With DFT-PBE, we obtain for the point defect K(Ba) in BaPbSSe (R3m, No. 160) (1-in-7 replacement) (remark: doubtful) a total spin magnetic moment of the cell of 0.101 μ_B and a largest atomic spin magnetic moment of 0.005 μ_B.